Compound, Space group, Functional, Result
MgBrCl, P2_1/m, r2SCAN + spin-orbit coupling, spin-splitting energy ΔE (VB) 0.00 meV; linear spin-splitting coefficient for holes 0.00 eV Å; conduction-band spin splitting 0.00 meV; spin-splitting coefficient α for conduction electrons 0.00 eV Å
RbTlCr2O8, P-3, hybrid DFT (HSE06), theoretical minimum direct band gap 3.59 eV; theoretical band gap including spin-orbit coupling 3.46 eV; theoretical direct band gap with SOC 3.58 eV